4H-SiC (#186), S–C complex (S<sub>C</sub>–C<sub>Si</sub>), 4H polytype, charge +1, spin 1/2, on the hexagonal site of C and the quasi-cubic site of Si, about Cs symmetry, nucleus: C with 1 C at 1.56 Å and 3 Si at 1.89 to 1.96 Å, 1.56 Å from the atom with the most spin, mean of 2 alike by DD-PBE0 on HSE06 geometries → isotropic ¹³C hyperfine coupling a -14.0 MHz, axial ¹³C hyperfine coupling b (A∥ = a + 2b) 1.63 MHz, net spin on the atom (in its Voronoi cell) 0.016 electrons